r2SCAN+rVV10 predicts that the band of the rock of CH3 bonded to C (mixed with the twist of CH2 bonded to C and Si; one mode per cell) at the reacting site after the step N-H* + Si(nPr)(OMe)3 → N-Si(nPr)(OMe)2* + MeOH on β-Si3N4(0001) with 6.0 NH2 and 6.0 NH per nm² (1.5 nm² cell) (remark: the product may have lower forms) has a contribution of the assigned motion to the band of 33 %.
r2SCAN ΔSCF on r2SCAN+rVV10 geometries predicts that a surface O atom (bonded to H and Al, and to In of the adsorbate; accepting an H bond from N, donating an H bond to O; level with the adsorbate-free surface's top heavy atom) beside intact adsorbed InMe3 on OH/H-terminated AlN(10-10) (one OH on each top-layer Al, one H on each top-layer N) (coverage 1.08 per nm²) (remark: its lab check passed, but had no case like this; the surface is metastable, as it has a lower form) has an O 1s core ionization energy (relative to the vacuum level of the surface with no adsorbate, calibrated using one experimental peak) of 536.46 eV.